crystal  case  functional  remark  non-dissociative adsorption energy (negative if bound) [eV]
non-crystalline SiO2 with 4.1 surface OH groups per square nanometer  trichloro(cyclopentadienyl)hafnium adsorbed on a full inhibitor layer of acetic acid (bound by AcOH + OH* → C2H3O2* + H2O; 3.4 per nm²), less one molecule per cell,, 1.45 nm² cell  r2SCAN+rVV10  not checked against measurements; one patch of a glass that a learned potential made; the slab has a lower form  -0.94